| crystal | symmetry | method | remark | result |
|---|---|---|---|---|
| MnPTe3 | C2, #5 | HSE | - | calculated band gap 0.0 eV |
| RhH3 | R-3c, #167 | SevenNet-l3i5 (machine-learned potential) | doubtful: it relaxed to a cell whose proportions differ from the given one's by over 8% | E_form 0.1 eV per atom |